Calculated properties

| crystal | space group | system | functional | DOS within ~0.4 eV of EF [states/eV per atom] |
|---|---|---|---|---|
| NbWMo2Si8 | I4/mmm | - | WC | 0.232 |
| Ga3La | C2/m | Sn_Ga (site 3 of 3), 1-in-24 replacement | HSE12s | 0.245 |
| Ag5Pd2 | C2/m | Pb_Ag (site 1 of 3), 1-in-20 replacement | HSE06 hybrid DFT | 0.240 |
| YIrAsO | P4/nmm | - | GGA-PBEsol | 0.301 |